Calculated properties

| Compound | Symmetry | System | Functional | Remark | Result |
|---|---|---|---|---|---|
| reaction Mo(N(CH3)2)4(g) + 2 CH3OH(g) → Mo(s) + 4 HN(CH3)2(g) + 2 HCHO(g) | - | - | ωB97M(2) with measured sublimation enthalpies | the same calculation in ωB97M-V missed its lab check | heat of reaction at 298 K (ΔH) -0.01 eV |
| polar o-phase (Pca21) Hf₀.₅Zr₀.₅O₂ (111) layer between two grounded Pt (111) contacts | - | 6 cation planes thick, ordered alloy, fcc Pt strained to fit the film, abrupt single-domain model, polarization counted from cubic fluorite, with 1/2 O removed for each outermost cation at its top interface, polarized toward the top interface | LDA on r2SCAN+rVV10 geometries | not checked against measurements; an electrode reconstructed; an electrode reconstructed in the reference capacitor; includes any change in the interface's reconstruction | energy relative to the stoichiometric interface (O₂ reference at 0 K, uncorrected) 2.87 eV per O removed |
| CoSi₂ | Fm-3m, cubic | randomly distributed Si vacancies, defect concentration 18% on the Si sublattice, 12.1 per 100 sites overall, FM starting configuration | DFT (PBEsol) | the lattice partly rebuilt itself on relaxing; a cell changed shape, which a film might not allow; not fully relaxed | approximate percentage of the projected density of states at EF on Co atoms 84 %; approximate percentage of the projected density of states at EF on Si atoms 16 % |
| single Ti adatom at an A step (with a square microfacet) of Ir(111) | - | - | transition-state theory on r2SCAN+rVV10 | this method missed its lab check on barriers; the prefactor is assumed, and may be tenfold off | exchange rate per path for step descent at 25 °C 0.024 s⁻¹; exchange rate per path for step descent at 100 °C 17 s⁻¹; exchange rate per path for step descent at 250 °C 30000 s⁻¹; exchange rate per path for step descent at 400 °C 1.9e+06 s⁻¹ |
| GaN | P6₃mc, hexagonal | decohesion at a (10-10) layer of interstitial lithium atoms, hexagonal wurtzite, lithium sheet concentration 1.51 atoms per nm² or 1 for every 4 primitive 2D cells, uncharged cell, split between atomic planes spaced 1.84 Å, each surface exposing both Ga and N | r2SCAN meta-GGA | - | maximum local magnetic moment at large rigid separation 0.07 μ_B |
| one F atom on free-standing graphene with a divacancy whose 4 rim atoms are replaced by N | - | - | r2SCAN+rVV10 | r2SCAN+rVV10 missed the one such barrier measured; the atom probably desorbs more easily than it passes | Ea for sheet penetration from the landing site 2.06 eV |
| MeNH2 adsorbed on bare monoclinic HfO2(-111) | - | coverage 0.76 per nm², intact | r2SCAN+rVV10 | - | energy cost of deforming the surface to its adsorbed geometry 0.31 eV; E(adsorbate in adsorbed geometry) − E(relaxed free adsorbate) 0.03 eV; E_int between the deformed adsorbate and surface -1.95 eV; E_ads,nl (nonlocal dispersion part of the adsorption energy) -0.26 eV |
| 4H-SiC | P6₃mc, hexagonal | Pd replacing Si (Pd_Si), 4H polytype, charge -2, spin 1, on the hexagonal site of Si, about C3v symmetry, nucleus: Si with 4 C at 1.81 to 1.91 Å, 3.1 Å from the atom with the most spin, mean of 3 alike | PBEsol on HSE06 geometries | the ground state is unsure; the isotropic part lacks core polarization | ²⁹Si isotropic hyperfine coupling constant 4.59 MHz; axial component b of the ²⁹Si hyperfine tensor (A∥ = a + 2b) -0.30 MHz |
| amorphous In-Ga oxide (In:Ga = 1:2) | - | O atom (of a hydroxyl; neighbours Ga at 1.90 Å (which has 4 O), Ga at 1.95 Å (5 O); H at 1.002 Å; 1.0 Å from the defect) at interstitial H (charge +1; as a hydroxyl; nearest metals Ga at 2.2 Å, Ga at 2.4 Å, Ga at 2.5 Å, In at 2.9 Å and Ga at 3.3 Å) | HSE06 on r2SCAN geometries | such values missed their lab check; a learned potential made the glass; the sign means little, as η is near 1 | C_Q (e²qQ/h) of ¹⁷O 4.96 MHz; asymmetry parameter η of the electric field gradient tensor 0.90 |
| transition state for gas-phase ligand exchange between MoO(CH₃)₃Cl and Al(CH₃)₃ to give MoO(CH₃)₄ and Al(CH₃)₂Cl | - | singlet PES | ωB97X-D3(BJ) | - | distance between the Al and Cl atoms of the bond being made 2.43 Å; Mayer bond order (MBO) of the Al–Cl bond being formed 0.36 |
| Ge(111):H (1 H per top Ge) | - | etch step (*Ge)GeBr3 + H2O(g) → *GeH + GeBr3(OH)(g) (H2O breaking the last Ge-Ge back bond), in-plane cell area of 1.25 nm² | transition-state theory on HSE06-D3(BJ)//r2SCAN+rVV10 | r2SCAN+rVV10 missed its lab check on barriers; a barrierless path may exist; a lower path may exist; its electronic state is in doubt | log10 of the forward rate per vacant site (s⁻¹) from the gas at a reactant partial pressure of 1 Torr and 25 °C -35.0; log10 of the forward rate per vacant site (s⁻¹) from the gas at a reactant partial pressure of 1 Torr and 250 °C -19.0; log10 of the forward rate per vacant site (s⁻¹) from the gas at a reactant partial pressure of 1 Torr and 600 °C -10.3; log₁₀ of the surface reaction rate constant k (s⁻¹) from the adsorbed state at 25 °C -29.8; log₁₀ of the surface reaction rate constant k (s⁻¹) from the adsorbed state at 250 °C -12.4 |
| adsorbed (CH₃)₃CNH₂ on the Al-terminated (110) surface of Al₃Ta at a preadsorbed Al coverage of 17.2 atoms nm⁻² | - | A = 1.4 nm² | rev-vdW-DF2 | this method missed its lab check on clean surfaces | adsorbate binding energy (negative = attractive) -0.98 eV; change in E_ads with respect to the pristine surface (positive = less strongly bound) 0.19 eV |
| one-third dissociated H₂S monolayer on zinc-blende ZnS(110) (one molecule per surface Zn, fragments SH and H) | - | band of the wag of SH2 bonded to Zn (the lower in wavenumber of 2 such; one mode per cell) at the reacting site before the step S-H* + MoO2Cl2 → S-MoO2Cl* + HCl, simulation cell of 1.2 nm² | r2SCAN+rVV10 | not checked against measurements | absolute IR intensity A per cell (E-field perpendicular to the surface) 1.2 km/mol |
| w-AlN | - | Mg–Ga complex (Mg_Al–Ga_Al), charge 0, spin 1/2, about Cs symmetry, nucleus: N with 4 Al at 1.89 to 1.90 Å, 2.9 Å from the atom with the most spin, mean of 2 alike | HSE06 hybrid DFT | - | l = 1 component of the spin population in the atom's PAW sphere 0.040 electrons |
| tetragonal (P42/nmc) HfO2 with Al on 12.5% of the cation sites and compensating vacancies on 3.12% of the O sites | - | clamped to the polar phase's (111) plane at +2% biaxial strain, in its own lowest orientation, one quasi-random Hf28Al4O62 cell | DFT-LDA | the same calculation in r2SCAN+rVV10 missed its lab check; the monoclinic phase is strongly distorted; the tetragonal cell is distorted, and is tetragonal only on average | ΔE relative to the m-phase film -75.6 meV per formula unit |
| atomic Si adsorbed on Si-terminated Mo3Si(110) precovered with 8.9 Si per nm² | - | 1.35 nm² cell | optB88-vdW//rev-vdW-DF2 | the same calculation in rev-vdW-DF2 missed its lab check on clean surfaces | formation energy with SiH₄(g) and H₂(g) as reference states -0.09 eV; change in E_ads with respect to the pristine surface (positive = less strongly bound) 0.29 eV |
| unfunctionalized hexagonal La₂O₃(0001) | - | reaction LaCl3(NH3)* + NH3(g) → LaCl3(NH3)2* at a top La atom (originally bonded to 6 O), cell area 1.20 nm² | rev-vdW-DF2//r2SCAN+rVV10 | not checked against measurements; a state may be metastable | reaction energy of ligand uptake -0.34 eV |
| BP (F-43m) with 6.25% of the B atoms replaced by C (2.7×10²¹ cm⁻³) | - | periodically repeated neutral dopants, lattice constants fixed at the undoped r2SCAN values, no SOC | r2SCAN meta-GGA | not checked against measurements | height of the Fermi level above the conduction band bottom for rigid-band doping of the pure crystal to the same free-electron density 0.468 eV; density of states at EF with the host bands unperturbed and EF shifted to give the same electron concentration 9.4e+21 per eV per cm³ |
| Pd diffusion along the Cu(111)/N-terminated WC-type TaN(0001) coincidence interface | - | 4:3 coincidence cell, rotation angle 30°, TaN strained by -0.6% and -0.6% | r2SCAN meta-GGA | this method missed its lab check; an idealized interface | segregation energy from the Cu lattice interior, most stable bulk site as reference (negative = stable segregation) -0.02 eV |
| zinc-blende GaAs | F-43m | Ga on As's site next to a vacancy of As, charge +2, spin 1/2, about Cs symmetry, nucleus: Ga with 1 Ga at 2.45 Å and 3 As at 2.47 to 2.50 Å, 2.45 Å from the atom with the most spin | r2SCAN on HSE06 geometries | probably depends on the cell's size; the isotropic part lacks core polarization; in a test radical the isotropic part was over 25% off the all-electron value | isotropic hf interaction constant a of ⁶⁹Ga -28.9 MHz; Ga-69 dipolar hyperfine constant A_dip (A∥ = A_iso + 2A_dip) 0.39 MHz |
| a-InGaZnO (In:Ga:Zn = 1:1:4) | - | O atom (bonded to 2 In and 2 Zn; 3.75 Å from the defect) at an O vacancy (charge 0; the missing O was bonded to 4 Zn; nearest metals Zn at 1.6 Å, Zn at 1.9 Å, Zn at 1.9 Å, Zn at 3.0 Å and In at 3.6 Å) | r2SCAN meta-GGA | such values missed their lab check; a learned potential made the glass | C_Q (e²qQ/h) of ¹⁷O -3.82 MHz; asymmetry parameter η of the electric field gradient tensor 0.23 |
| amorphous In2O3 | - | In atom (bonded to 6 O; 3.73 Å from the defect) at an O vacancy holding two H (charge 0; as two H on metals; the missing O was bonded to 3 In; nearest metals In at 2.2 Å, In at 2.3 Å, In at 2.4 Å, In at 3.2 Å and In at 3.2 Å) | HSE06 on r2SCAN geometries | such values missed their lab check, which had only other elements; a learned potential made the glass | ¹¹⁵In nuclear quadrupole coupling constant (C_Q) -110 MHz |
| zinc-blende GaP | - | vacancy–Cd complex (v_P–Cd_Ga), charge +1, spin 1/2, about Cs symmetry, nucleus: Ga with 4 P at 2.36 to 2.39 Å, 3.68 Å from the atom with the most spin, mean of 2 alike, the higher in isotropic coupling's size of 2 such | r2SCAN on HSE06 geometries | this charge is never the stable one | atomic spin population (Voronoi partitioning) 0.007 electrons |
| SiH₃SiH₂SiH₂ adsorbed on Co/Si-terminated CoSi(100) precovered with 1.9 (EtCp) per nm² | - | A = 1.56 nm² | rev-vdW-DF2 | - | shortest interfacial Si–Co bond, adsorbate Si to surface Co 2.25 Å; minimum Si(ads)-Si(surf) bond distance 2.43 Å; shortest interfacial H–Co bond, adsorbate H to surface Co 1.53 Å; longest Si–H bond in the adsorbed species 1.88 Å; maximum Si–Si bond distance in the adsorbate 2.65 Å |
| monoclinic ZrO₂ | - | O–Ti complex (Oᵢ–Ti_Zr), lowest-energy configuration for each charge state | r2SCAN meta-GGA | not checked against measurements | ΔV_rel (q = +1, EF = EV) 2.7 Å³; ΔV_rel (q = +1, EF = EC) 2.8 Å³ |
| gaseous WI | - | name: tungsten monoiodide | binary-encounter-Bethe (BEB) theory on G0W0 levels//ωB97X-D3(BJ) | not checked against measurements | peak total electron-impact ionisation cross-section 13.2 Å²; energy of the electron-impact ionisation cross-section maximum 52 eV |
| HBr-modified Si(100) (6.8 HBr nm⁻² added to the bare p(2×2) buckled-dimer surface) | - | recoil ejection of H from the surface, H knocked outward at 0° to the surface normal, starting 1.61 Å below the highest atom, 1 H-Si bond to the substrate, 1.18 nm² supercell at 0 K | r2SCAN meta-GGA | Bader's method divides the host's own bonds unreliably | mean Bader charge ⟨q_Si⟩ of its bonding partners before the recoil 1.83 e |
| MgZn7Se8 | F-43m | Ge on Mg's site, an ordered alloy | r2SCAN with HSE06 band edges | such peaks were too low in GaN | luminescence peak if a centre of charge +2 captures an electron radiatively 0.82 eV |
| the aqueous cleavage of the Si-O bond of Si(CF3)(OH)2-OSiH3 (a cluster model of a low-k film or a silane's monolayer) by acid hydrolysis with H3O⁺ | - | 3 further explicit waters, etchant at 1 mol/L, associative path | r2SCAN-D4/SMD//B3LYP-D4 | this method missed its lab check; the change with temperature is unreliable; probably too high, as the hydronium must stay beside the bond | log10 of the pseudo-first-order Eyring rate constant per bond in s⁻¹ at 80 °C and 1 mol/L etchant -0.7; log10 of the pseudo-first-order Eyring rate constant per bond in s⁻¹ at 160 °C and 1 mol/L etchant -0.1 |
| the gas-phase dissociative ionization e⁻ + La(NHMe)3 → La(NHMe)2⁺ (rearranged) + NHMe + 2 e⁻ | - | - | B2GP-PLYP-D3(BJ)//ωB97X-D3(BJ) | not checked against measurements | minimum energy thermochemically required for the reaction at 0 K 8.35 eV |
| a-InGaZnO (In:Ga:Zn = 5:1:6) | - | O atom (neighbours Zn at 1.99 Å (which has 4 O), Zn at 1.99 Å (3 O), Zn at 2.01 Å (4 O), In at 2.29 Å (6 O); 2.37 Å from the defect) at an O vacancy holding two H (charge 0; as two H on metals; the missing O was bonded to 4 Zn; nearest metals Zn at 1.9 Å, Zn at 1.9 Å, Zn at 1.9 Å, Zn at 2.2 Å and Ga at 3.5 Å) | r2SCAN ΔSCF | not checked against measurements; a learned potential made the glass | O 1s BE shift vs. mean O BE of the defect-free film 0.41 eV |
| decomposition of AlH(CH₃)₂* to AlH(CH₃)* + CH₃* on CH₃-covered Al/Ir-terminated IrAl(110) at 7.8 CH₃/nm² | - | A = 1.02 nm² | r2SCAN+rVV10//rev-vdW-DF2 | the same calculation in rev-vdW-DF2 missed its lab check on clean surfaces' barriers; the saddle has no imaginary mode on a rigid slab; the surface itself rearranges; the layer rearranges into a higher form than its reference, and a lower one may exist; the clean surface was searched harder than the layer; it binds differently on the clean surface | transition-state destabilization relative to the clean surface, both energies referenced to the gas (positive = less stable) 3.99 eV |